{"compound": "spinel zinc indate(210) surface", "space_group": "Fd3̄m", "method": "r2SCAN meta-GGA", "E_surf [J m⁻²]": 1.34}
{"compound": "Al₃₅N₃₆Zr", "space_group": "P3m1", "method": "HSE06 hybrid DFT", "calculated VBM–CBM gap [eV]": 1.19}
{"compound": "N₄Sc₅", "space_group": "C2/m", "method": "r2SCAN meta-GGA", "average volume per atom [Å^3/atom]": 12.8}
{"compound": "LaNi3Ge2", "space_group": "P63/mmc", "system": "(10-13) surface, no spin", "method": "r2SCAN meta-GGA", "WF [eV]": 3.70}